First-principles data

We ran r2SCAN on orthorhombic MoMnC (Pna2_1, No. 33) and found that its density is 7.73 g/cm³, its energy above competing phases is 65 meV/atom, its cohesive energy is 5.54 eV/atom and its states at Fermi level is 0.24 per eV per atom.
We ran rev-vdW-DF2 on trigonal S (P3_221, No. 154) and found that its calculated least direct gap is 1.91 eV.
We ran r2SCAN+rVV10 on monoclinic Cd2O(OH)F (C2/m, No. 12) and found that its volume is 12.7 Å³/atom.
We ran G0W0 with spin-orbit coupling on Zn2SbAs (P212121) and found that its calculated band gap is 0.44 eV.
We ran r2SCAN+rVV10 on monoclinic Ni2Cr2Se5 (P2_1/m, No. 11) and found that its density is 6.23 g/cm³, its energy above competing phases is 33 meV/atom, its cohesive energy is 4.02 eV/atom and its states at Fermi level is 0.35 per eV per atom.
When the (001) tetragonal Ti6Sn2O surface (I4/mmm, No. 139) is calculated with r2SCAN, the surface energy is 1.49 J/m2.
We ran r2SCAN on cubic GdO (Fm-3m, No. 225) and found that its net magnetic moment is 0.00 μB/atom.
When thiospinel CoRh2S4 (Fd-3m) is calculated with r2SCAN, the density is 5.50 g/cm³, the energy above competing phases is -19 meV/atom and the cohesive energy is 4.51 eV/atom.
When cubic ZrPd3 (Pm-3m, No. 221) is calculated with r2SCAN, the density is 10.66 g/cm³, the cohesive energy is 5.32 eV/atom and the states at Fermi level is 0.247 per eV per atom.
When orthorhombic FeCoRhSbAs4 (Cmc2_1, No. 36) is calculated with r2SCAN+rVV10, the largest atomic moment is 2.37 μB, the magnetisation is 0.00 T, the size of the spin polarisation at Fermi level is 0.00 % and the lead of parallel spins over the best other order is -69 meV per magnetic atom.
When triclinic Cu3SnO4 (P-1, No. 2) is calculated with r2SCAN+rVV10 (remark: the magnetic order is undecided), the largest atomic moment is 0.64 μB, the magnetisation is 0.12 T and the lead of parallel spins over the best other order is 0.0 meV per magnetic atom.
When triclinic LaYCrO6 (P-1, No. 2) is calculated with r2SCAN, the volume is 13.2 Å³/atom.